BP in F-43m, in shear on (111) along [11-2], other stresses relaxed | r2SCAN meta-GGA | distance between the B-P neighbours that the load stretches most (at 0% shear strain) 1.964 Å | distance between the B-P neighbours that the load stretches most (at 1.4% shear strain) 1.968 Å | distance between the B-P neighbours that the load stretches most (at 3.5% shear strain) 1.975 Å | distance between the B-P neighbours that the load stretches most (at 7% shear strain) 1.987 Å | distance between the B-P neighbours that the load stretches most (at 10.5% shear strain) 1.999 Å | distance between the B-P neighbours that the load stretches most (at 14% shear strain) 2.011 Å